According to r2SCAN, a Pb-on-Na substitution (Pb$_\text{Na}$) in double perovskite NaMgLaWO$_6$ (space group C2/m) (sublattice concentration 1/4) has a unit-cell edge length a of 7.823 angstrom, a unit cell dimension b of 7.918 angstrom, a unit cell dimension c of 7.863 angstrom, an average distance from the dopant site to its 4 nearest neighbors of 2.624 angstrom and a ΔV$_{atom}$/V$_{atom}$ of 1.340 %. According to r2SCAN, ZrTa$_2$N (space group P4/nmm) has a unit-cell edge length a of 3.321 angstrom, a unit cell dimension c of 11.17 angstrom, a crystal density of 12.60 g/cm3, a mean distance to the closest neighbouring atom of 2.306 angstrom and a mean nearest-neighbour distance of Ta of 2.453 angstrom. According to r2SCAN, TaV$_2$Ge$_6$ (space group C222) has a unit-cell edge length a of 4.870 angstrom, a unit cell dimension b of 8.377 angstrom, a unit cell dimension c of 6.623 angstrom, a crystal density of 8.833 g/cm3, a mean distance to the closest neighbouring atom of 2.590 angstrom and a smallest interatomic separation of 2.567 angstrom. At the r2SCAN+D3(BJ) level, NbWS3Te (space group Pm) shows a unit-cell edge length a of 5.789 angstrom, a unit cell dimension b of 3.348 angstrom and a unit cell dimension c of 6.612 angstrom. According to r2SCAN, HfZr2TiC2N2 (space group C2/m) has a unit-cell edge length a of 5.589 angstrom, a unit cell dimension b of 3.227 angstrom, a unit cell dimension c of 10.63 angstrom, a crystal density of 8.109 g/cm3, a mean distance to the closest neighbouring atom of 2.256 angstrom and a mean Ti–neighbor distance (6 nearest neighbors) of 2.198 angstrom. At the r2SCAN level, Mg substituting for Al in purple plague (AuAl2) (space group Fm-3m) (1 in 32) shows a unit-cell edge length a of 6.022 angstrom, an average distance from the dopant site to its 4 nearest neighbors of 2.672 angstrom and a ΔV$_{atom}$/V$_{atom}$ of 0.570 %. At the r2SCAN level, a Fe-on-Pt substitution (Fe$_\text{Pt}$) in PtNi$_3$CuAl$_3$ (space group P4mm) (sublattice concentration 1/4) shows a unit-cell edge length a of 2.871 angstrom, a unit cell dimension c of 11.71 angstrom, an average distance from the dopant site to its 14 nearest neighbors of 2.733 angstrom and a ΔV$_{atom}$/V$_{atom}$ of -0.613 %. At the r2SCAN level, CdIn$_4$P$_4$Se (space group R3m) shows a unit-cell edge length a of 4.194 angstrom, a unit cell dimension c of 51.81 angstrom, a crystal density of 4.889 g/cm3, a mean distance to the closest neighbouring atom of 2.554 angstrom and a smallest interatomic separation of 2.512 angstrom. According to r2SCAN, a Cu-on-Ag substitution (Cu$_\text{Ag}$) in HfCo$_4$Ag (space group F-43m) (sublattice concentration 1/4) has a unit-cell edge length a of 6.800 angstrom, an average distance from the dopant site to its 16 nearest neighbors of 2.823 angstrom and a ΔV$_{atom}$/V$_{atom}$ of -1.303 %. At the r2SCAN level, Cr substituting for In in delafossite AgInO2 (space group R-3m) (1 in 7) shows a unit-cell edge length a of 3.243 angstrom, a unit cell dimension c of 18.88 angstrom, an average distance from the dopant site to its 6 nearest neighbors of 2.019 angstrom and a ΔV$_{atom}$/V$_{atom}$ of -2.832 %. According to r2SCAN, a Fe-on-Ru substitution (Fe$_\text{Ru}$) in NaSr$_3$RuO$_6$ (space group R-3c) (sublattice concentration 1/4) (remark: not the ground state) has a unit-cell edge length a of 9.592 angstrom, a unit cell dimension c of 11.48 angstrom, an average distance from the dopant site to its 6 nearest neighbors of 1.892 angstrom and a ΔV$_{atom}$/V$_{atom}$ of -1.064 %. According to r2SCAN, Pd7Sn8 (space group P2/m) has a unit-cell edge length a of 5.565 angstrom, a unit cell dimension b of 4.249 angstrom, a unit cell dimension c of 13.02 angstrom, a crystal density of 9.340 g/cm3, a mean distance to the closest neighbouring atom of 2.721 angstrom and a conventional-cell β of 101.9 °. At the PBEsol level, a Cu-on-Ru substitution (Cu$_\text{Ru}$) (site 1 of 4) in Ru$_7$CoAl$_8$ (space group Cmmm) (sublattice concentration 1/14) shows a unit-cell edge length a of 5.922 angstrom, a unit cell dimension b of 8.370 angstrom, a unit cell dimension c of 8.363 angstrom, an average distance from the dopant site to its 8 nearest neighbors of 2.612 angstrom and a ΔV$_{atom}$/V$_{atom}$ of -0.206 %. According to r2SCAN, IrO2 (space group Pa-3) has a unit-cell edge length a of 4.881 angstrom. At the r2SCAN level, an As-on-Sb substitution (As$_\text{Sb}$) in CsNaSb (space group I4/mmm) (sublattice concentration 1/10) shows a unit-cell edge length a of 5.501 angstrom, a unit cell dimension c of 16.46 angstrom, an average distance from the dopant site to its 5 nearest neighbors of 2.971 angstrom and a ΔV$_{atom}$/V$_{atom}$ of -1.601 %. At the r2SCAN level, IrN2 (space group P21/c) shows a unit-cell edge length a of 4.837 angstrom, a unit cell dimension b of 4.899 angstrom and a unit cell dimension c of 4.877 angstrom.